Calculated properties

Crystal  Symmetry  System  Method  Remark  Result
α-cristobalite SiO₂(101) slab terminated by 4.9 single Si–OH groups per nm² of surface  -  etch step (*O)2SiF2 + HCl(g) + NH3(g) → (*O)SiClF2 + *OH + NH3(g) (HCl breaking the Si-O back bond, with NH3 as the proton's relay; once the site has reacted with 1 HF), cell area 1.63 nm²  rev-vdW-DF2//r2SCAN+rVV10  not checked against measurements  ΔE_rxn with reactants and products at infinite separation 0.19 eV; E(separated products) − E(separated reactants) at the best site found 0.01 eV; adsorbed product complex energy with respect to the isolated reactants -0.55 eV
RuAl  Pm-3m  randomly placed Rh atoms on Ru sites, 6.1 per 100 lattice sites, or 12% of the Ru sites  r2SCAN on PBEsol geometries  -  N(EF) 0.71 states/(eV atom)
amorphous multicomponent oxide with In, Ga and Zn cations in a mole ratio of 1:4:1  -  O atom (bonded to 2 In and 1 Ga; 3.35 Å from the defect) at an O vacancy holding one H (charge -1; as H on metal; the missing O was bonded to 3 Ga; nearest metals Ga at 1.6 Å, Ga at 1.7 Å, Ga at 2.1 Å, Ga at 3.4 Å and Ga at 3.5 Å)  DFT (r2SCAN)  such values missed their lab check; a learned potential made the glass; metals trap two of the electrons, and in HSE06 such forms are almost never as stable as charge +1  nuclear quadrupole coupling constant C_Q of ¹⁷O 4.73 MHz; ηQ 0.15
titanium disilicide (TiSi₂)  No. 70  freestanding 1.24-nm-thick (010)-oriented thin film, shortest axis: a, longest axis: c, atomic layers: 18, termination: Si on both faces (cut 0.72 Å above the next Ti layer), top-face adsorbate: ordered O, coverage: 4.9 atoms/nm², temperature: 300 K, transport direction: [101̄]  PBEsol on rescaled r2SCAN geometries  not checked against measurements  ballistic conductance per unit width at E − EF = -0.2 eV 6.80 G₀/nm; ballistic conductance per unit width at E − EF = -0.1 eV 7.21 G₀/nm; ballistic conductance per unit width at E − EF = +0.1 eV 6.02 G₀/nm; ballistic conductance per unit width at E − EF = +0.2 eV 5.60 G₀/nm
one vanadium atom on free-standing monolayer 1H-WSe₂ with a vacancy of one tungsten and three of its selenium neighbours (cut from the upper face)  -  -  rev-vdW-DF2 on r2SCAN+rVV10 geometries  the same calculation in r2SCAN+rVV10 missed its lab check  depth of the deepest binding site below the free-atom energy (positive if bound) 6.45 eV; ΔE_min (ref. adatom on pristine sheet) -4.68 eV
a-In-Ga-O (cation ratio In:Ga = 2:1)  -  In atom (with a share of the trapped electrons; neighbours O at 2.15, 2.26 and 2.31 Å; nearest metal Ga at 2.86 Å; 1.5 Å from the defect) at an O vacancy (charge 0; the missing O was bonded to 1 In and 2 Ga; nearest metals In at 1.5 Å, Ga at 1.9 Å, In at 3.2 Å, Ga at 3.2 Å and Ga at 3.4 Å)  HSE06 ΔSCF on r2SCAN geometries  not checked against measurements; a learned potential made the glass; includes a lasting rearrangement of the glass  core-electron binding energy shift ΔCEBE of In 3d from the In mean in the defect-free film -0.20 eV
polar orthorhombic (Pca21) Hf₀.₅Zr₀.₅O₂ with Mg on 6.25% of the cation sites and compensating vacancies on 3.12% of the O sites  -  Hf₁₅Zr₁₅Mg₂O₆₂ SQS (one configuration), (001) film strained biaxially by -2%, collective polarization reversal, anions crossing the cation planes, Pbcm-mediated  HSE06 on r2SCAN+rVV10 geometries  not checked against measurements  activation barrier for ferroelectric switching 158.7 meV per formula unit
HZO (HfZrO₄)  No. 7  Al-Al pair (Al_Hf–Al_Hf), polar orthorhombic phase, Hf and Zr in alternate (001) planes, charge -1, spin 1/2, about C1 symmetry, nucleus: Al with 6 O at 1.86 to 2.03 Å, part of the defect, 1.86 Å from the atom with the most spin  hybrid DFT (HSE06)  this charge is never the stable one; the isotropic part lacks core polarization  ²⁷Al isotropic hyperfine coupling constant -30.8 MHz; ²⁷Al anisotropic hyperfine constant b (A∥ = a + 2b) 1.34 MHz
metal-insulator-metal stack of amorphous HfO₂ and amorphous SiO₂ with TiN(001) electrodes (oxygen excess of 1.7 nm⁻²)  -  Si atom (bonded to 3 O at 1.61 to 1.67 Å and 1 Si at 2.41 Å; 1.5 Å from the defect's centre; 4.2 Å into the amorphous SiO2 from the electrode's outer plane) at an O vacancy (4.1 Å into the amorphous SiO2 from the electrode's outer plane) in a stack  r2SCAN ΔSCF  atoms' shifts narrowly missed their lab check; one small model of the interface; the stack has a lower, rebuilt form; the frozen core made Si's shifts 12% too large in test molecules  Si 2p chemical shift relative to the same atom in the absence of the defect -0.76 eV
wurtzite aluminum nitride  -  B-Ca pair (B_Al–Ca_Al), most stable geometry for each charge state  DD-r2SCAN  not checked against measurements  minimum principal component of the elastic dipole tensor, charge state -1, Fermi level at the valence band maximum (positive for expansion) -3.9 eV; intermediate principal component of the defect elastic dipole in charge state -1, Fermi energy at the valence-band maximum, positive for a defect that expands the host 9.1 eV; largest principal value of the elastic dipole tensor in charge state -1 with the Fermi level at the VBM (positive for lattice expansion) 24.5 eV
complex formation in water (C₅H₇O₂⁻ + [Mn(H₂O)₆]³⁺ ⇌ [Mn(C₅H₇O₂)(H₂O)₄]²⁺ + 2 H₂O)  -  ligand, in any protonation state: acetylacetonate  r2SCAN-D4/SMD//B3LYP-D4 with no outer waters  the same calculation in ωB97M-V/SMD missed its lab check; the method's mean absolute error on like measurements is 10.1 log units  log K for binding at 25 °C 35.1
hafnium silicate (HfSiO₄)  No. 141  F-N pair (F_O–N_O), charge +1, spin 1/2, about Cs symmetry, nucleus: F with 1 Si at 1.66 Å and 2 Hf at 2.31 to 2.61 Å, part of the defect, 2.58 Å from the atom with the most spin  hybrid DFT (HSE06)  in a test radical the isotropic part was over 25% off the all-electron value  isotropic part of the fluorine-19 hyperfine coupling -14.7 MHz; ¹⁹F dipolar hyperfine coupling T (A∥ = A_iso + 2T) 2.12 MHz
GaN(0001) covered with ¾ Cl per top-layer Ga  -  recoil ejection of GaCl from the surface, outward-normal kick to the whole GaCl group incl. shared ligands, 3 Ga-N, 1 Ga-Cl and 1 Cl-Ga bonds to the surface, Ga 2.12 Å below the highest atom, 1.05 nm² cell, 0 K, one trajectory, 8.724 eV recoil, departing fragment = kicked atoms plus ligands that stayed on them, minus any that broke away  r2SCAN molecular dynamics  may be off, as the trajectory didn't conserve energy well  height of the departing fragment above its starting position at 14.48 fs 0.56 Å; height of the departing fragment above its starting position at 30.21 fs 1.07 Å; height of the departing fragment above its starting position at 49.86 fs 1.56 Å; height of the departing fragment above its starting position at 75.12 fs 2.04 Å; height of the departing fragment above its starting position at 106 fs 2.50 Å; height of the departing fragment above its starting position at 148.1 fs 3.02 Å
the reaction CHCHCH* → C2H2* + CH* on Al/Cu-terminated η2-CuAl(001) (axes b < c < a)  -  -  harmonic transition-state theory on r2SCAN+rVV10//rev-vdW-DF2  the same calculation in rev-vdW-DF2 missed its lab check on barriers; the surface itself rearranges  decadic logarithm of the forward rate coefficient in s⁻¹ at 200 °C -9.2; decadic logarithm of the forward rate coefficient in s⁻¹ at 300 °C -5.4; decadic logarithm of the forward rate coefficient in s⁻¹ at 400 °C -2.6; log10 of the reverse rate constant in s⁻¹ at 300 °C, per site at unit coverages -0.6
Ru(0001), with a full layer of H in fcc hollows  -  Cl atom (bonded to In; one of 3 alike) of intact adsorbed InCl3, coverage 0.99 per nm²  PBEsol ΔSCF on r2SCAN+rVV10 geometries  its lab check passed, but had no case like this  EB(Cl 2p3/2) (EF = 0, calibrated to one experimental line) 197.45 eV
strontium titanate (SrTiO₃)  No. 221  (111) slab, cubic perovskite structure, 15.8 Å slab, with a stepped cut in a cell of 5.52 × 9.57 Å  DFT (r2SCAN)  in r2SCAN the structure is unstable, or nearly so, even before it's strained; may depend on the slab's thickness; may be a surface state  ionisation potential (vacuum level minus highest occupied level) 6.19 eV